{"formula": "4H-SiC(000-1) with one H on each top C atom, after adsorbing 2.0 O per nm²", "case": "removal of one surface atom as CO2(g), periodic surface cell, 0.98 nm² in area", "xc": "RPBE//r2SCAN+rVV10", "remark": "not checked against measurements; a rebuilt layer, which a real surface needn't reach; an upper bound; on the hexagonally stacked one of this polytype's two terraces", "removal energy (at the easiest site found, with any ligands taken from the surface) [eV]": 4.64}